Simulation summary

| Crystal | Symmetry | Case | Method | Remark | Result |
|---|---|---|---|---|---|
| CoCu4 | - | (0001) thin film, ~10 Å thick ({111} of the parent cubic lattice), outermost Cu replaced by Ag | rVV10+SOC | - | electronic density of states near the Fermi level (within about 0.2 eV) 0.517 states/eV per atom; largest local spin magnetic moment μ_spin 1.534 μB; magnitude of the largest atomic orbital magnetic moment 0.062 μB |
| Mn3Ir | Fm-3m | - | PBEsol | doubtful | average volume per atom 12.4 Å^3/atom |